Simulation summary

- SiO2(101) (α-cristobalite) terminated by 2.4 OH and 2.4 trimethylsilyloxy groups per nm², band of the symmetric C-H stretch of CH3 bonded to Si (the higher in wavenumber of 2 such; 2 modes per cell) at the reacting site after the step O-H* + HfCl4 → O-HfCl3* + HCl, 1.6 nm² surface cell: GGA-PBEsol (remark: one of several forms of this termination; the product may have lower forms) mean length of the bonds involved in the stretch 1.103 Å